| Formula | Symmetry | Case | Functional | Remark | Energy of formation [eV] |
|---|---|---|---|---|---|
| Ti3In | Fm-3m | neutral N interstitial, 32-atom cell, Ti-rich | MACE-MPA-0 (machine-learned potential) | - | -3.02 |
| TlSbTeO$_6$ | #149 | neutral Tl self-interstitial, 27-atom supercell, elemental reference states | DFT-HSE06 | doubtful: it includes the strain energy of another functional's geometry | 1.65 |
| PtS$_2$O$_8$ | #12 | neutral Cu interstitial, 33-atom supercell, elemental reference states | DFT-PBEsol | doubtful: it includes the strain energy of another functional's geometry | 0.21 |
| potassium tetrafluorozincate | #139 | neutral vacant F site (2-fold site), 35-atom supercell, elemental reference states | DFT-PBEsol | - | 5.71 |
| Fe$_6$SiGe$_2$ | #157 | neutral vacant Fe site (13-fold site), 27-atom supercell, elemental reference states | MACE-MPA-0 (machine-learned potential) | - | 0.86 |
| SbBrCl$_3$ | #1 | neutral antisite Cl on the Br sublattice (site 1 of 2), 30-atom supercell, elemental reference states | r2SCAN+D3(BJ) | - | -0.25 |
| NaSr$_2$RuO$_6$ | #14 | neutral antisite Na on the Ru sublattice, 40-atom supercell, elemental reference states | DFT-r2SCAN | - | 8.53 |
| Ba$_5$LaO$_6$ | #12 | neutral vacant O site (site 1 of 2), 36-atom supercell, elemental reference states | MACE-MPA-0 (machine-learned potential) | - | 6.61 |
| Nb14WZn | P4/mmm | neutral Nb vacancy (site 3 of 5), 32-atom cell, from the pure elements | DFT-PBEsol | - | 2.36 |
| In$_5$AlP$_3$Sb$_3$ | #8 | neutral antisite P on the In sublattice (site 3 of 5), 36-atom supercell, elemental reference states | DFT-PBEsol | - | 1.73 |
| MoFeNi14 | P4/mmm | neutral Fe-on-Ni antisite (site 4 of 5), 32-atom cell, from the pure elements | MACE-MPA-0 (machine-learned potential) | - | 0.15 |
| Sc$_2$HfB$_6$ | #191 | neutral C interstitial, 27-atom supercell, elemental reference states | DFT-PBEsol | - | 3.50 |
| SrNiTeO$_6$ | #149 | neutral vacant O site, 27-atom supercell, elemental reference states | DFT-PBEsol | - | 2.59 |
| Sr$_2$NiCuAs$_2$ | #187 | neutral vacant As site (next to 3 Ni), 24-atom supercell, elemental reference states | MACE-MPA-0 (machine-learned potential) | - | 3.28 |
| NbMoCoAl9 | P312 | neutral Nb-on-Al antisite (site 1 of 4), 36-atom cell, from the pure elements | MS0 | doubtful: it includes the strain energy of another functional's geometry | -0.52 |
| Ba$_6$PdAu$_2$Ag | #146 | neutral Pd self-interstitial, 30-atom supercell, elemental reference states | DFT-PBEsol | - | -0.70 |
| ordered Mg$_{0.625}$Zn$_{0.375}$O | #10 | neutral vacant O site (site 2 of 4), 32-atom supercell, elemental reference states | r2SCAN+D4 | - | 5.91 |
| SrW$_4$O$_{12}$ | #229 | neutral W self-interstitial, 34-atom supercell, elemental reference states | vdW-DF2 | doubtful: it includes the strain energy of another functional's geometry | 4.74 |
| GdCu$_2$O$_4$ | #88 | neutral antisite Gd on the Cu sublattice, 28-atom supercell, elemental reference states | DFT-r2SCAN | - | -4.99 |
| Rh2PtIn | I4/mmm | neutral In-on-Pt antisite, 32-atom cell, from the pure elements | DFT-r2SCAN | - | -0.73 |
| Pt$_2$PdAl | #69 | neutral vacant Pt site (12-fold site), 32-atom supercell, elemental reference states | PET-OMAD-S (machine-learned potential) | doubtful | 1.72 |
| ordered CdS$_{0.25}$Se$_{0.5}$Te$_{0.25}$ | #28 | neutral antisite Te on the Se sublattice (site 2 of 2), 32-atom supercell, elemental reference states | DFT-r2SCAN | - | 0.47 |
| ZrTa$_2$Nb$_3$ | #123 | neutral N interstitial, 24-atom supercell, elemental reference states | DFT-r2SCAN | - | -3.68 |
| Sr$_5$Al$_5$Sn | #187 | neutral vacant Sr site (16-fold site), 44-atom supercell, elemental reference states | DFT-r2SCAN | - | 1.61 |